Ni3Al4 (No. 12) / GGA-PBEsol / formation energy per atom: -0.41 eV per atom
CaZrSb2 (No. 166) / MACE-MPA-0 (machine-learned potential) / formation energy per atom: -0.81 eV per atom
Sc2In2As3N (No. 139) / GGA-PBEsol / formation energy per atom: -0.55 eV per atom
Ca2NbSnO6 (No. 123) / GGA-PBEsol / formation energy per atom: -2.50 eV per atom
BiSb3Se2Te4, sheet / GGA-PBE / formation energy per atom: -0.21 eV per atom
Ti2WC2Si (No. 186) / PET-MAD-S 1.6 (machine-learned potential) / formation energy per atom: -0.72 eV per atom
ZrTa2NbN4 (No. 65) / GGA-PBEsol (remark: doubtful: it includes the strain energy of another functional's geometry) / formation energy per atom: -1.33 eV per atom
Sr2SnTiO6 (Pmm2) / GGA-PBE / formation energy per atom: -2.64 eV per atom
Au5Pd3Sn8 (No. 164) / GGA-PBE / formation energy per atom: -0.24 eV per atom
CuO (copper monoxide), sheet / GGA-PBE / formation energy per atom: -0.41 eV per atom
Zr2CSi (No. 59) / GGA-PBE / formation energy per atom: -0.70 eV per atom
LiHF2 (lithium hydrogen fluoride) (No. 166) / GGA-PBE / formation energy per atom: -2.32 eV per atom [measured: formation enthalpy -938.05 kJ/mol]
KIn2Cl3 (Immm) / GGA-PBEsol / formation energy per atom: -1.17 eV per atom
Co3NiSi8 (No. 12) / RPBE (remark: doubtful: it includes the strain energy of another functional's geometry) / formation energy per atom: -0.35 eV per atom
WTi2ZrN4 (No. 10) / GGA-PBEsol / formation energy per atom: -1.48 eV per atom
CoAu2O4 (No. 62) / PBE+U / formation energy per atom: -0.65 eV per atom